Computed values

With PET-OMat-S (machine-learned potential), we obtain for KTlI₂ (space group R3m) (+1.5% uniaxial strain along [11-20]) (remark: without LO-TO splitting) a highest phonon wavenumber at q = 0 (without LO–TO splitting) of 99 cm^-1.
Calculations on Ca₂HfVSb₄ (space group P2/m) with MACE-MPA-0 (machine-learned potential) yield a ΔHf of -0.52 eV atom⁻¹.
Calculations on Cu₂ZnSnSe₂S₂ (space group Cmm2) with MACE-MPA-0 (machine-learned potential) yield an atomic volume of 22.1 Å^3/atom.
With r²SCAN, we obtain for hexagonal diamond Si (-0.5% uniaxial strain along [0001]) a lowest Γ-point phonon frequency excluding acoustic modes (imaginary reported as negative) of 107.7 cm^-1, an average κL at 300 K of 128.7 W m⁻¹ K⁻¹, a κL (⊥ c, 300 K) of 133.1 W m⁻¹ K⁻¹, a lattice contribution to the c-axis thermal conductivity at 300 K of 119.8 W m⁻¹ K⁻¹ and an isotropic average of the lattice thermal conductivity tensor at 300 K in the absence of isotopic disorder of 136.4 W m⁻¹ K⁻¹. Experimentally, unstrained Si (Fd-3m) has a thermal conductivity of 145 W/(m K) and a thermal conductivity of 149 W/(m K) (from heat flux at 100 K/cm gradient). Experimentally, unstrained Si (diamond, Fd-3m) has a thermal conductivity of 1.5 W/(cm K).
With PET-OMat-S (machine-learned potential), we obtain for ordered Mg₀.₂Hg₀.₈Se₀.₈Te₀.₂ (space group I4̄m2) (remark: without LO-TO splitting) a highest phonon wavenumber at q = 0 (without LO–TO splitting) of 262 cm^-1.
With r2SCAN+rVV10, we obtain for Ba₂HFCl₂ (space group P4̄m2) an atomic volume of 22.8 Å^3/atom.
With PET-MAD-S 1.6 (machine-learned potential), we obtain for KSbSe₂ (space group C2/c) a lowest Γ-point phonon frequency excluding acoustic modes (imaginary reported as negative) of 34.61 cm^-1, an average κL at 300 K of 0.830 W m⁻¹ K⁻¹ and an isotropic average of the lattice thermal conductivity tensor at 300 K in the absence of isotopic disorder of 0.835 W m⁻¹ K⁻¹.
With GGA-PBEsol, we obtain for CrAs2 (space group C2/m) (+3% uniaxial strain along [001]) an atomic volume of 15.0 Å^3/atom.
Calculations on BeNa₂I₃Br (space group Cm) (on the lattice of BeAg2I3Br) with HSE yield a computed E_gap of 4.85 eV.
Calculations on Ba₂SrMn₂O₈ (space group R3̄m) (+1.5% biaxial strain in the (0001) plane) with GGA-PBEsol (remark: without LO-TO splitting) yield a highest phonon wavenumber at q = 0 (without LO–TO splitting) of 861 cm^-1.
Calculations on CaInP (space group P3m1) with PBEsol+D3(BJ) yield an atomic volume of 23.9 Å^3/atom.
Calculations on ordered Ba₀.₈Ca₀.₂Te (space group I4/mmm) (+2.4% biaxial strain in the (110) plane) with PET-OMat-S (machine-learned potential) yield a lowest Γ-point phonon frequency excluding acoustic modes (imaginary reported as negative) of -31.89 cm^-1.